Computed values

Ni2PtIn (P4/mmm) by r2SCAN => μ_Ni 0.50 μB, μ_Pt 0.09 μB
Sc6Si2AsSe3 (C2/m) by r2SCAN => ħω_p 3.19 eV, v_F,rms 6.27 ×10⁵ m/s, ρλ 31.2 ×10⁻¹⁶ Ω m², minimum plasma frequency 2.83 eV, largest principal plasma frequency 3.46 eV, resistivity × MFP along the best axis 27.0 ×10⁻¹⁶ Ω m²